| crystal | symmetry | case | theory | remark | result |
|---|---|---|---|---|---|
| Mg₂Cd₃Se₂Te₃(010) surface | #8 | 4.5-Å-thick slab | HSE06 | - | E_surf 0.26 J/m² |
| Pt₂Te | #194 | - | SCAN+rVV10 | - | density of states N(E) averaged over approximately EF ± 0.2 eV 0.443 states/eV per atom |
| Zr8Rh | I4/mmm | - | r2SCAN-L | - | calculated bandgap energy 0.00 eV |
| Sr2La2O5 | Cmce | (001) surface, 10.2 Å film | r2SCAN | - | E_surf 1.40 J/m² |
| MnFe₃Co | - | (010)-oriented film, with a thickness of about 8 Å, orientation given in the ordered crystal's own axes | r2SCAN | - | total magnetic moment per atom 2.72 Bohr magnetons per atom |
| In₅Ga₂P₃Sb₄ | #8 | Hg_In center (site 3 of 5), sublattice concentration 1/15 | LDA | doubtful: it includes the strain energy of another functional's geometry | substitutional energy 0.42 eV |
| Ta₂PdSe₆ | #12 | Nb_Ta center, sublattice concentration 1/6 | vdW-DF2 | doubtful: it includes the strain energy of another functional's geometry | substitutional energy -0.16 eV |
| Sr₈Zn₆SF₂₇ | #174 | - | vdW-DF-cx | - | calculated largest eigenvalue gap in the neighborhood of the Fermi level 3.860 eV; calculated electronic gap between occupied and empty levels 0.616 eV |
| Ta₄Nb | #87 | neutral Vac_Nb center, supercell of 25 atoms, under niobium-rich conditions | PET-MAD-S 1.6 (machine-learned potential) | - | defect formation energy 2.80 eV |
| ZrTaNb₂ | #123 | neutral Vac_Zr center, 32-atom simulation cell, with respect to the elemental phases | HSE06 | doubtful: it includes the strain energy of another functional's geometry | defect formation energy 2.62 eV |
| CrTiVSe4 | P1 | - | PBEsol+DMFT | - | largest lasting magnetic moment of any d shell in the paramagnetic regime 3.424 μ_B; largest unscreened (instantaneous) d-shell local moment 3.633 μ_B |
| PtAgCuAl₉ | #99 | - | HSE06 | - | density of states N(E) averaged over approximately EF ± 0.4 eV 0.258 states/eV per atom |
| BaIr₈P₄ | #2 | As_P center, sublattice concentration 1/8 | PBEsol | - | density of states N(E) averaged over approximately EF ± 0.4 eV 0.419 states/eV per atom |
| Li2Cu2TeO6 | C2/m | neutral Cu vacancy, 33-atom cell, from the pure elements | PBEsol | - | defect formation energy 1.44 eV |
| NbW₃Se₆Te₂ | #156 | S_Te center (site 1 of 2), sublattice concentration 1/8 | HSE06 | - | density of states N(E) averaged over approximately EF ± 0.4 eV 0.202 states/eV per atom |
| Ti₂PtGe₂ | #127 | - | rev-vdW-DF2 | doubtful: it includes the strain energy of another functional's geometry | heat of formation -0.59 eV atom⁻¹ |
| In₂GaBSb₄ | #25 | neutral Ga_In center, 32-atom simulation cell, with respect to the elemental phases | HSE06 | doubtful: it includes the strain energy of another functional's geometry | defect formation energy -0.18 eV |
| Ti₂Nb₃CN₄ | #187 | - | LDA | - | density of states N(E) averaged over approximately EF ± 0.4 eV 0.497 states/eV per atom |
| GeSiCSn | #25 | - | LDA | - | density of states N(E) averaged over approximately EF ± 0.2 eV 0.162 states/eV per atom |
| ZnVO₃(010) surface | #63 | 15.2-Å-thick slab | PBEsol | - | E_surf 0.75 J/m² |
| Ta₂Nb | #139 | - | PBEsol | - | heat of formation 0.00 eV atom⁻¹ |
| SrCuSi₃ | #107 | Ge_Si center (5-fold site), sublattice concentration 1/27 | HSE06 | - | density of states N(E) averaged over approximately EF ± 0.4 eV 0.185 states/eV per atom |
| Sr₃MgY₃S₈ | #166 | neutral Cᵢ center, supercell of 30 atoms | r2SCAN | - | maximum host-atom displacement Δr_max 1.214 Å |
| HfZr₇O₄ | #8 | - | PBEsol | - | heat of formation -1.90 eV atom⁻¹ |
| CoPd | P-6m2 | Al substituting for Co (next to 9 Co and 3 Pd), 25% Al | r2SCAN | - | density of states N(E) averaged over approximately EF ± 0.4 eV 0.755 states/eV per atom; electron spin polarization in an energy window around EF -55.75 %; total spin magnetic moment of the cell 6.771 μ_B; max. atomic spin moment ms 2.256 μ_B |
| MgZrTiO₅ | #36 | N_O center (site 5 of 5), 5% N-doped | PBEsol | - | calculated electronic gap between occupied and empty levels 0.623 eV |
| KLiPdCl₆(112̄0) surface | #149 | 6.3-Å-thick slab | PET-OMat-S (machine-learned potential) | doubtful | E_surf 0.13 J/m² |
| Li2SrAg2P2 | R-3m | - | PET-MAD-S 1.6 (machine-learned potential) | - | heat of formation -0.73 eV atom⁻¹ |
| strontium yttrium oxide | #227 | Lu_Y center, sublattice concentration 1/8 | r2SCAN-L | doubtful: it includes the strain energy of another functional's geometry | substitutional energy 0.09 eV |
| Ga₃AlPSb₃ | #156 | - | SevenNet-l3i5 (machine-learned potential) | - | bulk modulus B 46 GPa |
| MgCd₂Zn₂Se₅(112̄0) surface | #160 | 8.3-Å-thick slab | PBEsol | - | E_vac − E_CBM 4.08 eV |
| CdNbVO₆ | #38 | - | SCAN | doubtful: it includes the strain energy of another functional's geometry | enthalpy of mixing ΔH_mix from the Amm2 end members CdV₂O₆ and CdNb₂O₆ 3.645 meV/atom |